double perovskite NaCa<sub>2</sub>IO<sub>6</sub>, (011) surface, top layer half a plane of Na, then O, from the bulk band edges
functional: r²SCAN
E<sub>vac</sub> − E<sub>CBM</sub>: 1.6 eV